compound  space group  case  lab value  theory  remark  result
LiSn₃(1 1 1) surface  #139  -  -  r2SCAN+rVV10  -  E_vac − EF 4.02 eV
YMg2Si2  P4/mmm  (110) surface  -  r2SCAN  -  E_vac − EF 3.86 eV
CoGa3  P42/mnm  no spin  CoGa3 (tetragonal, P42/mnm): band gap = 0 eV (a metal, no gap)  r2SCAN  -  calculated energy gap 0.00 eV
Ba₂CuO₂Br  #166  -  -  r2SCAN+rVV10  -  density 4.85 g/cm³; ΔE vs. competing phases -6 meV atom⁻¹; atomisation energy per atom 4.90 eV per atom
LiSc₂Ru  #225  -  -  r2SCAN  -  formation enthalpy -0.34 eV per atom
Zn₃Al(2 1 3) surface  #139  -  -  r2SCAN+rVV10  -  E_vac − EF 4.24 eV
LiNi₂Si(1 1 0) surface  #225  no spin  -  r2SCAN  -  E_vac − EF 4.02 eV
ZrOs  Pm-3m  -  -  r2SCAN  -  net magnetization 0.00 μB per atom
LiSc₂Tc  #225  -  -  r2SCAN  -  formation enthalpy -0.08 eV per atom
2H-AlN  -  Mn_Al center  -  r2SCAN  -  defect luminescence FWHM at 300 K 0.63 eV; Huang-Rhys factor of the defect 9.0
ZrIn₃(1 1 0) surface  #139  -  -  r2SCAN+rVV10  -  surface energy per unit area 1.34 J m-2
Zn₁₆S₁₅Cl(1 0 0) surface  #217  -  -  r2SCAN  -  E_vac − EF 4.60 eV
Ba2AgO2Cl  R-3m  (10-14) surface  -  r2SCAN+rVV10  -  IP 4.10 eV
AlB2-type VB₂  #191  -  density = 5.1 g/cm³ (hexagonal, X-ray), cohesive energy = 6.43 eV per atom (hexagonal, atomization energy from thermochemical data at 298 K)  r2SCAN+rVV10  -  density 5.20 g/cm³; atomisation energy per atom 6.61 eV per atom; DOS(EF) 0.392 per eV per atom
GeSi₃₁(3 1 0) surface  #217  -  -  r2SCAN  may be polar  surface energy per unit area 1.67 J m-2
cubic antiperovskite Ba₃SnO(2 1 1) surface  -  -  -  r2SCAN+rVV10  -  surface energy per unit area 0.71 J m-2